| Formula | Space group | Case | Functional | Remark | Result |
|---|---|---|---|---|---|
| Nb4 W5 | I4/mmm, No. 139 | - | GGA-PBEsol | - | density of electronic states g(E) within roughly 0.2 eV on either side of the Fermi level 0.563 states/eV per atom |
| Ga1 Sc3 | Pm-3m, No. 221 | - | WC+SOC | - | density of electronic states g(E) within roughly 0.2 eV on either side of the Fermi level 1.545 states/eV per atom; Fermi velocity averaged over the Fermi surface 2.022 10⁵ m/s |
| Nb6AlPb | Pm-3 | - | LDA (VWN) | - | density of electronic states g(E) within roughly 0.2 eV on either side of the Fermi level 1.429 states/eV per atom |
| Fe1 Nb5 | P4/mmm, No. 123 | - | GGA-PBEsol | - | density of electronic states g(E) within roughly 0.2 eV on either side of the Fermi level 0.910 states/eV per atom; spin polarisation near the Fermi level 5.99 %; maximum local spin moment 1.073 μ_B |
| delta′-dititanium nitride | I4_1/amd, No. 141 | +2.25% biaxial strain in the (110) plane | GGA-PBEsol | - | density of electronic states g(E) within roughly 0.2 eV on either side of the Fermi level 0.410 states/eV per atom; strain-induced change in total energy 11.06 meV atom⁻¹; mean in-plane stress (negative in compression) 6.408 GPa |
| Cd3 Se1 Sn2 Te4 | Imm2, No. 44 | - | LDA | - | density of electronic states g(E) within roughly 0.2 eV on either side of the Fermi level 0.220 states/eV per atom |
| monoclinic niobium(IV) telluride | C2/m, No. 12 | +4.5% biaxial strain in the (010) plane | rSCAN | - | density of electronic states g(E) within roughly 0.2 eV on either side of the Fermi level 0.439 states/eV per atom |
| Ni1 Pd2 Rh7 | C2, No. 5 | +1.6% biaxial strain in the (001) plane, other dimensions held | GGA-PBEsol | - | density of electronic states g(E) within roughly 0.2 eV on either side of the Fermi level 1.667 states/eV per atom; spin polarisation near the Fermi level -1.87 %; maximum local spin moment 0.428 μ_B; strain-induced change in total energy 13.00 meV atom⁻¹; mean in-plane stress (negative in compression) 9.123 GPa |
| Ga1 Ni1 Pt1 Ti1 | F-43m, No. 216 | - | LDA (VWN) | - | density of electronic states g(E) within roughly 0.2 eV on either side of the Fermi level 0.834 states/eV per atom; Fermi velocity averaged over the Fermi surface 2.819 10⁵ m/s |
| Cu1 O6 Sc1 Sr2 | Fm-3m, No. 225 | - | GGA-PBEsol | - | density of electronic states g(E) within roughly 0.2 eV on either side of the Fermi level 0.564 states/eV per atom |
| Ta1 W3 | Immm, No. 71 | +3% biaxial strain in the (100) plane | r²SCAN | - | density of electronic states g(E) within roughly 0.2 eV on either side of the Fermi level 0.393 states/eV per atom; Fermi velocity averaged over the Fermi surface 7.187 10⁵ m/s; strain-induced change in total energy 46.11 meV atom⁻¹; mean in-plane stress (negative in compression) 14.37 GPa |
| La3 Mg1 O1 | Pm-3m, No. 221 | -2% uniaxial strain along [001] | HSE06 | - | density of electronic states g(E) within roughly 0.2 eV on either side of the Fermi level 0.548 states/eV per atom |
| Zr3NbCN2 | Imm2 | - | MS-B86bl | - | density of electronic states g(E) within roughly 0.2 eV on either side of the Fermi level 0.443 states/eV per atom |
| C1 Hf2 Zn1 | Cmcm, No. 63 | - | SOGGA | - | density of electronic states g(E) within roughly 0.2 eV on either side of the Fermi level 0.407 states/eV per atom |
| In1 Sb2 Zn2 | I4/mmm, No. 139 | - | LDA | - | density of electronic states g(E) within roughly 0.2 eV on either side of the Fermi level 0.328 states/eV per atom |
| Co1 Fe2 Ni5 | Cmmm, No. 65 | - | GGA-PBEsol | - | density of electronic states g(E) within roughly 0.2 eV on either side of the Fermi level 0.851 states/eV per atom; spin polarisation near the Fermi level -63.06 %; maximum local spin moment 2.708 μ_B |
| VWHf2C4 | R-3m | - | r²SCAN | - | density of electronic states g(E) within roughly 0.2 eV on either side of the Fermi level 0.357 states/eV per atom |
| CsCl-type NiMn | - | - | r²SCAN | - | density of electronic states g(E) within roughly 0.2 eV on either side of the Fermi level 0.533 states/eV per atom; Fermi velocity averaged over the Fermi surface 4.160 10⁵ m/s; spin polarisation near the Fermi level -39.80 %; maximum local spin moment 3.879 μ_B |
| Ir3PbB | R-3m | - | GGA-PBEsol | - | density of electronic states g(E) within roughly 0.2 eV on either side of the Fermi level 0.343 states/eV per atom |
| Au1 La3 N3 | P4/mmm, No. 123 | +0.75% uniaxial strain along [100] | GGA-PBEsol | - | density of electronic states g(E) within roughly 0.2 eV on either side of the Fermi level 0.265 states/eV per atom; strain-induced change in total energy 0.481 meV atom⁻¹; σ_uniaxial (tensile > 0) 1.159 GPa |
| Ga5 Pt1 Sc3 | P-62m, No. 189 | - | GGA-PBEsol | - | density of electronic states g(E) within roughly 0.2 eV on either side of the Fermi level 0.255 states/eV per atom |
| In2SSe2 | Immm | on the lattice of Sc2SSe2 | GGA-PBEsol | - | density of electronic states g(E) within roughly 0.2 eV on either side of the Fermi level 0.224 states/eV per atom |
| As2 Ca1 Ni2 | P4/nmm, No. 129 | -4.5% biaxial strain in the (001) plane | BLYP | doubtful: the k-mesh, or the interpolation on it, may be too coarse | density of electronic states g(E) within roughly 0.2 eV on either side of the Fermi level 0.567 states/eV per atom |
| Cr2 N5 Ti1 Zr2 | R3m, No. 160 | - | SCAN+rVV10 | - | density of electronic states g(E) within roughly 0.2 eV on either side of the Fermi level 0.269 states/eV per atom; spin polarisation near the Fermi level -30.06 %; maximum local spin moment 2.545 μ_B |